DFT results

monoclinic RhNi$_{6}$Mo$_{2}$ [C2/m, No. 12] by DFT-r2SCAN => per-atom electron population of the occupied Mo(4d) states 5.3, band center ε_4d − E$_{F}$ of occupied Mo states -3.44 eV, per-atom electron population of the occupied Ni(3d) states 8.8, band center ε_3d − E$_{F}$ of occupied Ni states -2.14 eV, per-atom electron population of the occupied Rh(4d) states 8.3, band center ε_4d − E$_{F}$ of occupied Rh states -3.42 eV
K3VO2S2 [P21/c] by DFT-r2SCAN => per-atom electron population of the occupied S(3p) states 5.0, occupied S 3p band centre relative to the VBM -0.92 eV
trigonal Cu$_{2}$HfScGe$_{2}$ [P3m1, No. 156] by DFT-r2SCAN => per-atom electron population of the occupied Ge(4s) states 1.4, band center ε_4s − E$_{F}$ of occupied Ge states -9.71 eV, per-atom electron population of the occupied Ge(4p) states 3.4, band center ε_4p − E$_{F}$ of occupied Ge states -3.67 eV
rhombohedral bismuth antimonide [R3m, No. 160] by r2SCAN+rVV10 => per-atom electron population of the occupied Sb(5p) states 3.3, band center ε_5p − E$_{F}$ of occupied Sb states -2.72 eV